Simulation summary

We ran rev-vdW-DF2 with HSE06 band edges on P incorporated on the Mg sublattice in Mg<sub>3</sub>CdTe<sub>4</sub> (space group #215) (atomically ordered alloy, each species in equilibrium with its pure elemental phase) (remark: not checked against measurements) and found that its midgap formation energy is 3.59 eV and its defect charge state q (E<sub>F</sub> at midgap) is 1 e. When interstitial K in MgAl2O4 spinel (space group Fd-3m) (with the pure elements as reservoirs) is calculated with HSE06 (remark: a lower state may be missing; not checked against measurements), the midgap formation energy is 5.87 eV, the defect charge state q (E<sub>F</sub> at midgap) is 1 e and the formation energy in the +1 charge state with the Fermi level at the valence band maximum is 2.28 eV. We ran r2SCAN with HSE06 band edges on N incorporated on the S sublattice in cubic ZnS (Δμ<sub>i</sub> = 0 for all elements, relative to the elemental phases) (remark: not checked against measurements) and found that its midgap formation energy is 2.57 eV and its defect charge state q (E<sub>F</sub> at midgap) is -1 e. When W incorporated on the Zr sublattice in zircon-type ZrSiO<sub>4</sub> (Δμ<sub>i</sub> = 0 for all elements, relative to the elemental phases) is calculated with rev-vdW-DF2 with HSE06 band edges (remark: not checked against measurements), the midgap formation energy is 6.21 eV and the defect charge state q (E<sub>F</sub> at midgap) is 1 e. When interstitial O in GeAsSe (space group Pnna) (with the pure elements as reservoirs) is calculated with r2SCAN+rVV10 with HSE06 band edges (remark: a lower state may be missing; not checked against measurements), the midgap formation energy is -1.11 eV. We ran rev-vdW-DF2 with HSE06 band edges on the F interstitial in rhombohedral perovskite LaAlO<sub>3</sub> (Δμ<sub>i</sub> = 0 for all elements, relative to the elemental phases) (remark: a lower state may be missing; not checked against measurements) and found that its midgap formation energy is 0.70 eV and its defect charge state q (E<sub>F</sub> at midgap) is -1 e. We ran HSE06 on Cu incorporated on the Al sublattice in InAlP<sub>2</sub> (space group #115) (Δμ<sub>i</sub> = 0 for all elements, relative to the elemental phases) (remark: not checked against measurements) and found that its midgap formation energy is 2.38 eV, its defect charge state q (E<sub>F</sub> at midgap) is -2 e, its formation energy in the -1 charge state with the Fermi level at the valence band maximum is 3.60 eV and its formation energy in the -2 charge state with the Fermi level at the valence band maximum is 4.64 eV. We ran rev-vdW-DF2 with HSE06 band edges on Na incorporated on the Zn sublattice in MgZnSe<sub>2</sub> (space group #115) (atomically ordered alloy, each species in equilibrium with its pure elemental phase) (remark: not checked against measurements) and found that its midgap formation energy is 0.40 eV and its defect charge state q (E<sub>F</sub> at midgap) is -1 e. When the Ru interstitial in MgZnO<sub>2</sub> (space group #26) (atomically ordered alloy, each species in equilibrium with its pure elemental phase) is calculated with HSE06 (remark: a lower state may be missing; a hybrid suits this metal reservoir poorly; not checked against measurements), the midgap formation energy is 3.70 eV, the defect charge state q (E<sub>F</sub> at midgap) is 2 e, the formation energy in the +4 charge state with the Fermi level at the valence band maximum is -1.62 eV, the formation energy in the +3 charge state with the Fermi level at the valence band maximum is -1.27 eV, the formation energy in the +2 charge state with the Fermi level at the valence band maximum is -0.16 eV and the formation energy in the 0 charge state with the Fermi level at the valence band maximum is 6.13 eV. When Rh incorporated on the Hf sublattice in 1T-HfS<sub>2</sub> (space group #164) (Δμ<sub>i</sub> = 0 for all elements, relative to the elemental phases) is calculated with r2SCAN+rVV10 with HSE06 band edges (remark: not checked against measurements), the midgap formation energy is 4.51 eV and the defect charge state q (E<sub>F</sub> at midgap) is -1 e. When interstitial P in Al2SbAs (space group P-4m2) (an ordered alloy, with the pure elements as reservoirs) is calculated with HSE06 (remark: a lower state may be missing; not checked against measurements), the midgap formation energy is 2.27 eV, the defect charge state q (E<sub>F</sub> at midgap) is 0.00 e, the formation energy in the +1 charge state with the Fermi level at the valence band maximum is 1.82 eV, the formation energy in the 0 charge state with the Fermi level at the valence band maximum is 2.27 eV and the formation energy in the -1 charge state with the Fermi level at the valence band maximum is 3.00 eV. When the O interstitial in stibnite (Sb<sub>2</sub>S<sub>3</sub>) (Δμ<sub>i</sub> = 0 for all elements, relative to the elemental phases) is calculated with r2SCAN+rVV10 with HSE06 band edges (remark: a lower state may be missing; not checked against measurements), the midgap formation energy is -1.14 eV and the defect charge state q (E<sub>F</sub> at midgap) is -2 e. When In on Ta's site in Aurivillius-phase SrBi2Ta2O9 (space group Cmc21) (with the pure elements as reservoirs) is calculated with r2SCAN with HSE06 band edges (remark: not checked against measurements), the midgap formation energy is 6.79 eV and the defect charge state q (E<sub>F</sub> at midgap) is -2 e. When Sr incorporated on the Bi sublattice in rhombohedral Bi<sub>2</sub>Te<sub>3</sub> (space group #166) (Δμ<sub>i</sub> = 0 for all elements, relative to the elemental phases) is calculated with r2SCAN+rVV10 with HSE06 band edges (remark: not checked against measurements), the midgap formation energy is -2.86 eV and the defect charge state q (E<sub>F</sub> at midgap) is -1 e. We ran rev-vdW-DF2 with HSE06 band edges on Ir incorporated on the Ga sublattice in GaP (Δμ<sub>i</sub> = 0 for all elements, relative to the elemental phases) (remark: not checked against measurements) and found that its midgap formation energy is 1.64 eV and its defect charge state q (E<sub>F</sub> at midgap) is 0.00 e. We ran rev-vdW-DF2 with HSE06 band edges on Co incorporated on the Bi sublattice in paraguanajuatite (Bi<sub>2</sub>Se<sub>3</sub>) (Δμ<sub>i</sub> = 0 for all elements, relative to the elemental phases) (remark: not checked against measurements) and found that its midgap formation energy is 1.51 eV and its defect charge state q (E<sub>F</sub> at midgap) is 0.00 e.